Calculated properties

Compound; Case; Functional; Remark; Result
Ta at the Σ3 (110) twist grain boundary in bcc Mo; substituting for Mo, 1.19 solute atoms per nm²; DFT (r2SCAN); the solute's site lies off the boundary plane; "minimum Ta-Mo distance 2.76 Å; Bader charge on the tantalum solute 0.61 e; expansion normal to the boundary relative to the clean boundary 0.02 Å"
one Ta atom on free-standing monolayer 1H-MoS2 with O in place of both S atoms of one column; at the transition state for passing through; r2SCAN+rVV10; -; "shortest Ta-Mo distance 2.52 Å; structural deformation energy of the sheet 8.44 eV"